Computed values

gaseous SnMeF3, name: trifluoro(methyl)tin | ωB97M-V//ωB97X-D3(BJ) | C 2p weight in the hole orbital created by vertical ionization 47 % | F 2p weight in the hole orbital created by vertical ionization 36 % | Sn 5p weight in the hole orbital created by vertical ionization 4 % | Sn 5s weight in the hole orbital created by vertical ionization 4 % | root-mean-square (RMS) radius of the orbital from which the electron is removed in vertical ionization 1.9 Å
gaseous AlMe2(nBu), name: butyldimethylaluminium | ωB97M-V//ωB97X-D3(BJ) | C 2p weight in the hole orbital created by vertical ionization 73 % | H 1s weight in the hole orbital created by vertical ionization 12 % | Al 3p weight in the hole orbital created by vertical ionization 9 % | C 2s weight in the hole orbital created by vertical ionization 4 % | root-mean-square (RMS) radius of the orbital from which the electron is removed in vertical ionization 2.0 Å
gaseous Si(CH2tBu)Cl3, name: trichloro(neopentyl)silane | ωB97M-V//ωB97X-D3(BJ) | C 2p weight in the hole orbital created by vertical ionization 56 % | Cl 3p weight in the hole orbital created by vertical ionization 28 % | H 1s weight in the hole orbital created by vertical ionization 8 % | root-mean-square (RMS) radius of the orbital from which the electron is removed in vertical ionization 2.4 Å
gaseous AlMe2(OPh), name: dimethyl(phenoxo)aluminium | ωB97M-V//ωB97X-D3(BJ) | C 2p weight in the hole orbital created by vertical ionization 80 % | O 2p weight in the hole orbital created by vertical ionization 18 % | root-mean-square (RMS) radius of the orbital from which the electron is removed in vertical ionization 2.0 Å